Crystal & Space group & System & experimental value & Theory & Remark & Calculated E$_g$ (direct) [eV] \\
\hline
Cd$_2$ZnS$_2$Se & Imm2 & - & - & HSE06@PBE & - & 2.081 \\
Zn4S3O & Cm & - & - & DFT-PBEsol & - & 0.679 \\
GaB$_3$P$_4$ & P$\bar{4}$3m & - & - & HSE06@PBE & - & 1.118 \\
CdPTe$_3$ & C2/m & +1.2% biaxial strain in the (001) plane & - & PBEsol+D3(BJ) & - & 0.552 \\
hafnium orthosilicate (HfSiO$_4$) & P2 & -2.25% uniaxial strain along [010] & - & DFT-PBE & - & 4.867 \\
4H-SiC & P63mc & started as P63mc & SiC (cubic, F-43m): smallest direct gap 6.0 eV (300 K) & DFT-PBE & - & 3.353 \\
BeTe$_2$ & Pa$\bar{3}$ & - & - & PBEsol0 & - & 1.100 \\
Na$_4$TiSiF$_{12}$ & R$\bar{3}$m & - & - & DFT (LDA) & - & 4.935 \\
LiSbO3 & R-3 & on the lattice of LiBiO3 & - & DFT-PBEsol & - & 2.307 \\
SnSi2Ge3 & Imm2 & +2.4% biaxial strain in the (001) plane & - & DFT-PBE & doubtful: the gap is so narrow that the bands may be crossed or inverted & 0.083 \\
SnSi$_2$O$_6$ & C222 & on the lattice of GeSi2O6 & - & DFT-PBE & - & 3.387 \\
ordered Ga$_{0.5}$Al$_{0.5}$N & R3m & - & - & HSE06@PBE & - & 4.028 \\